Calculated properties

trigonal Nb4V2C3N3 [P3m1], (11-20)-plane biaxial strain: +2% by PET-OMat-S (machine-learned potential) => volume per atom 10.8 Å3/atom
Pb2SSe [P4/nmm], +0.75% shear strain between [100] and [001] by rVV10 => ⟨dNN⟩ 3.020 Å, shortest S nearest-neighbour distance 2.989 Å, maximum first-shell bond length around sulfur 3.072 Å
orthorhombic ScBN2 [Pmm2], at the lattice parameters of GaBN2 by DFT-r2SCAN => calculated band-gap energy 0.00 eV
trigonal LaInO3 [P3m1] by rSCAN (remark: doubtful) => hole eff. mass (directional harmonic avg.) 1.657 m0
monoclinic CaBaHfZrO6 [Pm], under uniaxial strain of +2% in the [100] direction by SevenNet-0+D3(BJ) (machine-learned potential) => volume per atom 14.4 Å3/atom
tetragonal Sr2SnRuO6 [I4/m] by SevenNet-0 (machine-learned potential) (remark: without LO-TO splitting) => highest Γ-point phonon frequency 707 cm⁻¹
tetragonal AuZn2InSe4 [I-42m] by PET-OMAD-S (machine-learned potential) => elastic stiffness coefficient c11 75.61 GPa, elastic stiffness coefficient c12 52.11 GPa, elastic stiffness coefficient c13 53.92 GPa, elastic stiffness coefficient c33 75.44 GPa, elastic stiffness coefficient c44 -6.58 GPa
tetragonal CoFe2Ni [P4mm] by PET-OMat-S (machine-learned potential) (remark: without LO-TO splitting) => highest Γ-point phonon frequency 295 cm⁻¹